α-quartz SiO2(0001) with a geminal silanol density of 9.7 nm⁻², band of the bend of OH bonded to Si (the lower in wavenumber of 2 such; 3 modes per cell), computational cell 1.4 nm² in area by PBEsol (remark: such values missed their lab check in r2SCAN+rVV10) => harmonic vibrational frequency (intensity-weighted average) 1001 cm-1